compound  symmetry  case  theory  remark  surface energy γ [J m⁻²]
IrO4Rh  Cmmm  (100) surface, film 12.8 angstroms in thickness  revPBE  doubtful: it includes the strain energy of another functional's geometry  1.35